First-principles data

| compound | case | theory | result |
|---|---|---|---|
| MoI4 + HCOOH → Mo(HCOO)I3 + HI TS (protolysis, gas phase) | reaction path with spin multiplicity 3 | ωB97X-D3(BJ) | H-I distance (forming bond) 1.65 Å; Mayer bond order of the incipient H···I bond 0.86 |
| gas-phase addition MoO2(pentane-2,4-dionato)2 + HI → MoO(pentane-2,4-dionato)2(OH)I | acac: acetylacetonate | ωB97X-D3(BJ) | H–I distance in the product (broken bond) 3.46 Å; H-I Mayer BO (cleaved bond, product) 0.00; product Mo-I bond length (bond formed by the reaction) 2.70 Å; BO_Mayer(Mo–I) of the new bond in the product 1.14; product H-O bond length (bond formed by the reaction) 0.97 Å; BO_Mayer(H–O) of the new bond in the product 0.91 |